DFT results

## OsAl in Pm3̄m, no. 221, free-standing 0.45 nm diameter [111] nanowire, 6 atoms per unit cell, composition Al₃Os₃, competing magnetic state with local moments up to 0.25 μ_B summing to 0.46 μ_B
r2SCAN results
remark: not checked against measurements; another spin state competes
Sharvin conductance per unit area for current along the wire axis at 300 K: 1.56 ×10¹⁵ S/m²